Computed values

Within r2SCAN+rVV10//rev-vdW-DF2, the reaction AlCpI* → AlI* + (Cp)* on Al-terminated θ-CuAl2(001) (remark: this method puts whole depositions too far uphill) is found to have a reaction energy for separately adsorbed reactants and products of 0.05 eV. Within LC-ωPBE-D3(BJ)/SMD//B3LYP-D4, the aqueous cleavage of the V-O bond of VO(OH)2-OVO(OH)2 (a cluster model of V2O5) by H2O2 (keeping its O-O bond) (3 further explicit waters, etchant at 1 mol/L, a path on which the metal first binds the new group) (remark: this method missed its lab check; the change with temperature is unreliable; the metal has fewer neighbors than in many solids, so may react far more easily than its film; the metal may hold too few waters; ωB97M-V's barriers on metals are below measured ones; forms with a further bridge, which can be much lower, were left out) is found to have a log10 of the Eyring rate constant per bond (s⁻¹) at 80 °C and 1 M etchant of 4.2. Within HSE06, a F interstitial (F_i) in 4H-SiC (ground-state configuration along the migration path) (remark: a rival form or path lies close; not checked against measurements) is found to have a relaxation volume for q = -1, EF at the VBM of 8.8 Å³ and a relaxation volume (charge state -1, electron reservoir at the CBM) of 8.5 Å³. oxygen vacancy, low-density amorphous InGaZnO4, 5.24 g/cc (168-atom cell, configuration 2) was studied in r2SCAN + transition-state theory (remark: a learned potential made the glass; not checked against measurements), where its trap-limited defect diffusivity at 100 °C as log10(D in cm²/s), EF at the CBM, trapping in charge state 0 equals -20.8, its trap-limited defect diffusivity at 200 °C as log10(D in cm²/s), EF at the CBM, trapping in charge state 0 equals -16.9, its trap-limited defect diffusivity at 300 °C as log10(D in cm²/s), EF at the CBM, trapping in charge state 0 equals -14.3 and its trap-limited defect diffusivity at 400 °C as log10(D in cm²/s), EF at the CBM, trapping in charge state 0 equals -12.5. the elementary step SiI3CH3* → SiI2CH3* + I* over the silicon-terminated (021) facet of C49-phase TiSi2 (axis convention a < c < b) was studied in r2SCAN+rVV10//rev-vdW-DF2 (remark: the same calculation in rev-vdW-DF2 missed its lab check), where its energy barrier for the surface reaction from the adsorbed initial state equals 0.10 eV and its transition-state energy referenced to the vapour-phase reactant equals -0.42 eV. the intermediate state in Mo-O bond cleavage by HF(aq) in MoO3 modeled as the cluster MoO2(OH)-OMoO2OH (3 further explicit waters, etchant at 1 mol/L, a path on which the metal first binds the new group; at this point: with the bond whole and a new group other than water on the metal) was studied in B3LYP-D4/C-PCM, where its interatomic distance r(Mo-O) for the bond to the departing group equals 1.945 Å, its interatomic distance between Mo and F in the new bond equals 1.920 Å and its angle between the newly formed bond and the leaving-group bond equals 152 deg. Within B3LYP-D4/C-PCM, the first intermediate in the aqueous cleavage of the P-O bond of PH(O)(OCH2CH3)-OCH2CH3 by acid hydrolysis with H3O⁺ (3 further explicit waters, etchant at 1 mol/L, associative path; at this point: adduct) is found to have an interatomic distance r(P-O) for the bond to the departing group of 1.611 Å. An ordered alloy formed by replacing 1 out of every 8 Al atoms with Mg in AlN (P63mc) (B4 parent lattice, cell formula Al7MgN8, cell symmetry P3m1, total charge 0, shear plane (10-10), shear direction [-12-10], all other stresses zero) was studied in RPBE, where its true shear stress at a shear strain of 1.4% equals 1.04 GPa, its true shear stress at a shear strain of 3.5% equals 2.73 GPa, its true shear stress at a shear strain of 7% equals 5.78 GPa, its true shear stress at a shear strain of 10.5% equals 8.67 GPa, its true shear stress at a shear strain of 14% equals 11.0 GPa and its true shear stress at a shear strain of 17.5% equals 12.7 GPa.